Computed values

- Ba2YBiO6 (barium yttrium bismuth oxide) [R-3], at 300 K: r2SCAN meta-GGA median mean free path of heat carriers 1.8 nm, median relaxation time of heat-carrying phonons 1.0 ps
- NaOsO4 (sodium osmium oxide) [I41/a]: r2SCAN meta-GGA V_zz at the Os nucleus -9.67 ×10²¹ V/m², asymmetry parameter η of the Os EFG tensor 0.00
- AgCuIn2Se4 [I-42m]: HSE06 + SOC σ/τ at zero doping and T = 300 K 1.3e-05 ×10¹⁸ per Ω m s
- Ba2LaNbO6 [C2/m], Ba on La's site: r2SCAN with HSE06 band edges number of unpaired electrons per defect of charge 0 1, number of unpaired electrons per defect of charge -1 0.00
- CrCoIr2 [Pmm2]: r2SCAN meta-GGA V_zz at the Co nucleus 0.22 ×10²¹ V/m²
- Y3Al5O12(110) on top of Mg2V2O7(001): r2SCAN+rVV10 work of separation (WoS) 1.23 J m-2, potential step due to the interface dipole -0.26 eV
- InGaO3 II, In-site Pm, in the growth that favours it most: r2SCAN with HSE06 band edges formation energy at the VBM for charge state 0 1.15 eV
- CsSmSiS4 [P212121]: r2SCAN+rVV10 one-dimensional rms displacement of Cs atoms at 0 K 0.051 angstrom, one-dimensional rms displacement of Sm atoms at 0 K 0.038 angstrom, one-dimensional rms displacement of Si atoms at 0 K 0.049 angstrom, one-dimensional rms displacement of S atoms at 0 K 0.055 angstrom
- La3MnInS7 (lanthanum manganese indium sulfide) [P63]: r2SCAN + SOC MAE density -0.058 MJ/m³, MCA energy -0.10 meV per magnetic atom
- cubic GeTe(110) on top of AgCuS(010): r2SCAN+rVV10 potential step due to the interface dipole -0.62 eV
- Ba8Pd2Pt [C2/m]: r2SCAN meta-GGA elastic tensor component C46 0.3 GPa
- Fe-Co compound FeCo3 [I4/mmm]: r2SCAN + SOC MAE density -0.34 MJ/m³, MCA energy -0.023 meV per magnetic atom
- ErIr2Si2 (erbium iridium silicide) [I4/mmm], recoil-free γ-ray resonance absorption by iridium-193: r2SCAN meta-GGA Ir quadrupole splitting -0.38 mm/s, V_zz at the Ir nucleus -2.49 ×10²¹ V/m², asymmetry parameter η of the Ir EFG tensor 0.00
- HgMnF6 (mercury manganese fluoride) [R-3]: r2SCAN+U V_zz at the Hg nucleus -1.32 ×10²¹ V/m², asymmetry parameter η of the Hg EFG tensor 0.00, Hg quadrupolar coupling constant C_Q (absolute value) 12.4 MHz, highest Hg NQR frequency 6.18 MHz, V_zz at the Mn nucleus -0.188 ×10²¹ V/m²
- Cs3Bi2Br9 [P-3m1]: r2SCAN + SOC undoped Seebeck coefficient α at 900 K (scattering rate ∝ DOS) -744 μV/K
- CaBi2O5 [Cmcm]: r2SCAN + SOC (remark: The undoped crystal's own electrons and holes change the coefficient by 10 μV/K or more up to 10²¹ per cm³ at 300 K, up to 10²¹ at 600 K and up to 10²¹ at 900 K, and the second set's often at heavier doping and lower temperature too. Those values, of which some even have their sign reversed, hang on the overlap, and on giving electrons and holes the same relaxation time. r2SCAN can close a real gap. HSE06 gives these bands no gap) undoped Seebeck coefficient α at 300 K (scattering rate ∝ DOS) 3 μV/K
- melt-quenched amorphous Sb20Se80 (at.%): r2SCAN+rVV10 average BEC of Sb 2.79 e, average BEC of Se -0.70 e
- Ba-Au-Zn-Sn compound Ba2AuZn3Sn4 [P-4m2]: r2SCAN meta-GGA Au quadrupolar coupling constant C_Q (absolute value) 101 MHz, highest Au NQR frequency 50.7 MHz
- Na2TiSb2S6 [C2/m]: r2SCAN shifted to the HSE06 gap 589 nm absorption coefficient due to k-conserving transitions 28 per μm
- Mo-Pt-Cu compound Mo2Pt9Cu [P4/mmm]: r2SCAN + SOC MAE density -1.05 MJ/m³, MCA energy -0.59 meV per magnetic atom
- MnNi9Ge2 (manganese nickel germanide) [P4/mmm]: r2SCAN + SOC μ_orb of Mn (spins ∥ c) 0.013 μ_B, μ_orb of Mn (spins ∥ a) 0.015 μ_B
- terbium monobromide [R-3m]: HSE06 hybrid DFT (remark: 4f levels left out) computed E_g (direct) 1.19 eV
- BaCrF4 (barium chromium fluoride) [I4/mcm]: r2SCAN + SOC μ_orb of Cr (spins ∥ c) -0.010 μ_B
- CaIrGe2Si [I4mm]: r2SCAN meta-GGA V_zz at the Ir nucleus -3.35 ×10²¹ V/m², asymmetry parameter η of the Ir EFG tensor 0.00
- Zr4Os2C (zirconium osmium carbide) [Fd-3m], recoil-free γ-ray resonance absorption by osmium-189: r2SCAN meta-GGA nuclear quadrupole coupling constant of osmium -4.93 mm/s, V_zz at the Os nucleus -6.93 ×10²¹ V/m², asymmetry parameter η of the Os EFG tensor 0.00
- lithium [Im-3m]: vdW-DF-cx longitudinal acoustic velocity (v_L) 5.87 km/s, transverse sound velocity 2.86 km/s, characteristic Debye temperature Θ 308 K [lab value: longitudinal speed of sound = 6030 m/s, or 6.03 km/s (bcc, 293 K), transverse speed of sound = 2.706 km/s (cubic, 0 K), Debye temperature = 344 K (low-temperature value)]
- NaCu2MnBr6 (sodium copper manganese bromide) [C2/c]: r2SCAN meta-GGA T_Curie 158 K, mean-field estimate of the ordering temperature 185 K, Curie-Weiss temperature θ_CW 185 K, energy width of the spin-wave spectrum 32 meV
- BaMoO4(112) on a Ge4As2Te7(0001) substrate: r2SCAN+rVV10 with HSE06 band edges valence band lineup (film measured from the substrate) -3.60 eV, conduction band lineup (film measured from the substrate) 1.80 eV
- Co-Ni-Pt compound Co14NiPt [Amm2]: r2SCAN + SOC MAE density 1.32 MJ/m³, MCA energy 0.097 meV per magnetic atom, anisotropy field 1.9 T, magnetic hardness parameter √(K/(μ₀M_s²)) 0.74, upper bound on (BH)_max 609 kJ/m³
- CdIn4As4S [R3m]: r2SCAN+rVV10 rms displacement of S along c at 298 K 0.110 angstrom, rms displacement of S perpendicular to c at 298 K 0.118 angstrom
- La-Mg-Au-Zn compound LaMgAuZn2 [Imm2], recoil-free γ-ray resonance absorption by gold-197: r2SCAN meta-GGA Au quadrupole splitting -1.98 mm/s, V_zz at the Au nucleus -17.9 ×10²¹ V/m², asymmetry parameter η of the Au EFG tensor 0.51
- Ca2PtIrO6 [C2/m], 193Ir Mössbauer spectrum: r2SCAN meta-GGA Ir quadrupole splitting 3.38 mm/s, V_zz at the Ir nucleus 19.4 ×10²¹ V/m², asymmetry parameter η of the Ir EFG tensor 0.90